## AlIn4AuTe8 (P-42m)
PET-OMAD-S (machine-learned potential) results
enthalpy of formation: -0.26 eV/atom